First-principles data

Crystal & System & Method & Remark & Result \\
\hline
gaseous AsH2(CF3) & name: (trifluoromethyl)arsine & ωB97M-V without VV10//ωB97X-D3(BJ) & not checked against measurements & isotropic static electronic polarizability 7.19 Å3 \\
B–O bond cleavage in B(OH)F-OSi(OH)3 (a borosilicate glass cluster model) by HF2⁻ in aqueous solution & 3 further explicit waters, etchant at 1 mol/L, associative path & ωB97M-V/SMD//B3LYP-D4 & this method missed its lab check & electronic energy of the reactant complex relative to the isolated reactants -55.3 kJ mol⁻¹; electronic energy of the first saddle point (B–F bond formation) measured from the separated reactants -50.9 kJ mol⁻¹; electronic energy of the adduct intermediate relative to the separated reactants -97.9 kJ mol⁻¹; Eel(TS2, B–O breaking and 2 H transfers) − Eel(separated reactants) -50.3 kJ mol⁻¹; E_elec(PC) rel. to isolated reactants -116.3 kJ mol⁻¹ \\
SiI adsorbed on Ni/Si-terminated NiSi(010) (axes b < a < c) & - & rev-vdW-DF2 & this method missed its lab check & energy of formation from SiH4(g), HI(g) and H2(g) -1.90 eV \\
aqueous cleavage of the Ge-Si bond of Ge(OSiH3)(SiH3)2-SiH3 (a cluster model of SiGe under its native oxide) by F⁻ & 3 further explicit waters, etchant at 1 mol/L, associative path & PBE0-D3(BJ)/SMD//B3LYP-D4 & this method missed its lab check; no saddle was found, so a constrained structure stands in for it & Gibbs free energy of the first transition state (Ge-F bond formation) relative to the separated reactants at 25 °C 56.5 kJ mol⁻¹ \\